r2SCAN gives NiAs-type magnesium sulfide (space group P6$_3$/mmc) an isotropic aggregate V$_S$ of 4.309 km/s and an elastic-constant Debye temperature T$_D$ of 547.4 K. SCAN predicts that Cs2LaRuO6 (space group Fm-3m) has an enthalpy of formation of -1.94 eV atom⁻¹. r2SCAN predicts that Nb3Mo13 (space group Amm2) (at 20 GPa) has a distance from Mo to its farthest first-shell neighbor of 2.709 angstrom and a volume change of -6.675 %. vdW-DF2 gives VTaHf$_2$S$_8$ (space group P3m1) an enthalpy of formation of -1.39 eV atom⁻¹.